Calculated properties

HSE06 on r2SCAN geometries predicts that a Zn atom (bonded to 3 O and 1 H; to 4 O without the defect; 1.75 Å from the defect) at an O vacancy holding one H (charge +1; as H on metal; the missing O was bonded to 1 Ga and 2 Zn; nearest metals Ga at 1.8 Å, Zn at 1.9 Å, Zn at 2.6 Å, Zn at 3.4 Å and Ga at 3.4 Å) in amorphous Ga-Zn-O with Ga:Zn = 1:2 (remark: such values missed their lab check; a learned potential made the glass) has a quadrupole coupling C_Q of ⁶⁷Zn of -11.8 MHz.
rev-vdW-DF2 gives the band of the O-H stretch of hydrogen-bonded OH bonded to Si (one mode per cell) at the reacting site before the step Zr-O-H* + Hf(NMe2)4 → Zr-O-Hf(NMe2)3* + HNMe2 (earlier: ZrCl4 binds at O-H and loses Cl as HCl, then H2O replaces the grafted group's Cl with OH, releasing HCl (three times)) on α-cristobalite SiO2(101) with 4.9 single silanols per nm² (1.6 nm² cell) (remark: not checked against measurements) an infrared intensity (per cell, field normal to the surface) of 240 km/mol.
DD-PBE0 on HSE06 geometries gives a Be substitutional on Al in sapphire (aluminum(III) oxide) (charge +1, spin 1, about C1 symmetry, nucleus: Al with 6 O at 1.83 to 1.99 Å, 1.87 Å from the atom with the most spin) a quadrupole coupling eQVzz/h of ²⁷Al of -2.28 MHz and a net spin on the atom (in its Voronoi cell) of -0.008 electrons.
DD-RSH-CAM predicts that Ru on Cd's site in zinc-blende CdTe (space group F-43m) (remark: a charge may not be stable) has a highest stable charge of 2 e.